trigonal Hf2N2S in #164 was studied in r2SCAN, where its cell volume per atom equals 14 Å3/atom.

monoclinic Cs4CrAgAs3 in #6 was studied in r²SCAN+rVV10, where its cell volume per atom equals 36 Å3/atom.

Within r²SCAN+D4, P2SeS in Ama2 is found to have a cell volume per atom of 33 Å3/atom.

rhombohedral Li3Cr3S4I4 in #160 was studied in r2SCAN, where its cell volume per atom equals 24 Å3/atom.

rhombohedral WMoO6 in #146 was studied in r2SCAN, where its cell volume per atom equals 13 Å3/atom.

Within r2SCAN, SrSn3 in R-3m is found to have a cell volume per atom of 30 Å3/atom.

Ni2O3 in R-3c was studied in r2SCAN, where its cell volume per atom equals 9 Å3/atom.

Within r2SCAN, tetragonal FeH2 in #139 is found to have a cell volume per atom of 6 Å3/atom.